Computed values

[HSE06] monoclinic As₂Se₃ (P2₁/c), Cu atom occupying an As lattice site (CuAs), Wyckoff position 4e, coordinated by 3 Se at 2.43 Å on average: nearest-neighbour distance dNN of Cu (neighbour: Se), charge +2 = 2.40 Å, displacement of Cu from the lattice site in charge state +2 = 1.95 Å, nearest-neighbour distance dNN of Cu (neighbour: Se), charge -1 = 2.32 Å, displacement of Cu from the lattice site in charge state -1 = 0.92 Å, nearest-neighbour distance dNN of Cu (neighbour: Se), charge -2 = 2.34 Å, displacement of Cu from the lattice site in charge state -2 = 0.94 Å
[HSE06] Cu substitutional at the Pt site of freestanding single-layer 1T-PtSe₂ (remark: such sites, shapes and spins missed their lab check): d_min(Cu–Se) in charge state +1 = 2.39 Å, Bader partial charge on the Cu atom, cell charge +1 = 0.46 e, total magnetic moment (spin only) in charge state 0 = 1 Bohr magnetons, d_min(Cu–Se) in charge state 0 = 2.41 Å, Bader partial charge on the Cu atom, cell charge 0 = 0.50 e, total magnetic moment (spin only) in charge state -1 = 2 Bohr magnetons